Calculated properties

Formula	Symmetry	Method	Refractive index	Birefringence	expt.
stishovite (O2Si)	-	r²SCAN, of the electrons alone, at long wavelengths	1.805	0.046	refractive index 1.799 (stishovite, at 589 nm, single value), size of the birefringence 0.027 (stishovite, at 589 nm, uniaxial positive)
Ge2HfO6	P42/mnm	r²SCAN, of the electrons alone, at long wavelengths	2.062	0.114	-
BiO5Tc	P-1	r²SCAN, of the electrons alone, at long wavelengths	1.983	0.169	-
La2O5Sr2	R-3m	r²SCAN, of the electrons alone, at long wavelengths	1.994	0.058	-
B2HfNiO6	R-3	HSE06, on the structure from r²SCAN+U, of the electrons alone, at long wavelengths	1.881	0.090	-
AgBa2O3TeY	P-421m	r²SCAN, of the electrons alone, at long wavelengths	2.297	0.068	-
NaDyCu6O8	Pm-3	PBEsol+U, on the structure from r²SCAN+U, of the electrons alone, at long wavelengths	3.166	0.000	-